DFT results

[PBE-D3(BJ)] SiO₂ with the ATS framework at 330 K and 3 bar: excess energy over the quartz structure = 10.2 kJ/mol per T